[mBEEF] NaLiIn2Te4 (I-4): hole mass (harmonic mean over directions) = 0.502 m_e
[rev-vdW-DF2] TiGeO4 (I-4m2), +2.4% biaxial strain in the (001) plane, other dimensions held (remark: doubtful): hole mass (harmonic mean over directions) = 2.476 m_e
[DFT (PBEsol)] AsInO3 (#33) (remark: doubtful): hole mass (harmonic mean over directions) = 1.604 m_e
[DFT-LDA] KTiF5 (Immm) (remark: doubtful): hole mass (harmonic mean over directions) = 9.033 m_e
[HSEsol] Ba2AlAsO6 (Fm-3m) (remark: doubtful): hole mass (harmonic mean over directions) = 1.068 m_e
[r2SCAN+D3(BJ)] As3PS6 (P21) (remark: doubtful): hole mass (harmonic mean over directions) = 1.153 m_e
[SOGGA] calcium hafnium zirconium nitride (Ca3Hf2ZrN6) (#12): hole mass (harmonic mean over directions) = 0.381 m_e, highest zone-centre vibration of the computed cell = 616.1 cm⁻¹, energy of mixing from CaHfN2 and CaZrN2 in the R-3m structure = 0.996 meV/atom
[r2SCAN meta-GGA] Ga2MgS3Te (#1) (remark: doubtful): hole mass (harmonic mean over directions) = 0.590 m_e
[DFT-LDA] CaInAlCl4F2 (C2): hole mass (harmonic mean over directions) = 2.372 m_e, energy of mixing from CaInAlF6 and CaInAlCl6 in the P312 structure = -17.51 meV/atom
[SCAN+rVV10] SrPdO3 (P6322): hole mass (harmonic mean over directions) = 2.590 m_e
[r2SCAN+D3(BJ)] Al2SSe2 (#44): hole mass (harmonic mean over directions) = 1.219 m_e
[r2SCAN meta-GGA] SnHfSi2O8 (#119): hole mass (harmonic mean over directions) = 2.274 m_e
[r2SCAN meta-GGA] Cs2TeBr3Cl3 (#8): hole mass (harmonic mean over directions) = 1.600 m_e
[AM05] Cd4ZnSe2Te3 (Imm2): hole mass (harmonic mean over directions) = 0.184 m_e
[r2SCAN meta-GGA] Cd2Mn2SeTe3 (P3m1) (remark: not the ground state): hole mass (harmonic mean over directions) = 0.291 m_e, largest spin moment on one atom = 4.586 μB
[r2SCAN+rVV10] BeCd4Se2Te3 (#44): hole mass (harmonic mean over directions) = 0.268 m_e
[SCAN+rVV10] hafnium titanium sulfide (HfTiS4) (#31): hole mass (harmonic mean over directions) = 0.920 m_e
[DFT (PBEsol)] copper zinc bromide (Cu2ZnBr4) (#111): hole mass (harmonic mean over directions) = 0.885 m_e, shear modulus (Hill average) = 11.94 GPa, Young's modulus (Hill average) = 31.38 GPa, elastic constant C11 = 37.02 GPa, elastic constant C12 = 21.52 GPa
[AM05] Cs2PdH3Cl (Amm2): hole mass (harmonic mean over directions) = 1.344 m_e
[r2SCAN+D3(BJ)] Ca4Sr2TeS5 (#5): hole mass (harmonic mean over directions) = 0.573 m_e
[HLE17] rubidium potassium zinc fluoride (RbKZn2F6) (#225) (remark: doubtful): hole mass (harmonic mean over directions) = 1.341 m_e
[DFT-LDA] calcium magnesium selenide (Ca2MgSe3) (#9) (remark: doubtful): hole mass (harmonic mean over directions) = 4.942 m_e
[MGGAC] SrAgSeCl (P4/nmm): hole mass (harmonic mean over directions) = 0.912 m_e
[DFT (PBEsol)] CdCs2GeS4 (#82): hole mass (harmonic mean over directions) = 1.588 m_e, shear modulus (Hill average) = 10.32 GPa, Young's modulus (Hill average) = 27.53 GPa, elastic constant C11 = 59.71 GPa, elastic constant C12 = 25.98 GPa
[DFT (PBEsol)] gallium scandium aluminum nitride (GaScAl3N5) (#1) (remark: doubtful): hole mass (harmonic mean over directions) = 2.253 m_e
[HSEsol] SnCoCl5F (#1) (remark: doubtful): hole mass (harmonic mean over directions) = 2.058 m_e
[r2SCAN meta-GGA] LuSb2O4Cl (#123): hole mass (harmonic mean over directions) = 0.819 m_e
[mTASK] ScSiSe3 (#148): hole mass (harmonic mean over directions) = 2.018 m_e
[DFT-LDA] In2Sr2Si2PN5 (#1) (remark: doubtful): hole mass (harmonic mean over directions) = 1.789 m_e
[r2SCAN meta-GGA] CsSiO6I (#149) (remark: doubtful): hole mass (harmonic mean over directions) = 2.816 m_e
[DFT-LDA] sodium mercury tin chloride (Na2HgSnCl6) (#146): hole mass (harmonic mean over directions) = 1.284 m_e
[HSE06+D3(BJ)] ThCaI2Br4 (#5) (remark: doubtful): hole mass (harmonic mean over directions) = 1.898 m_e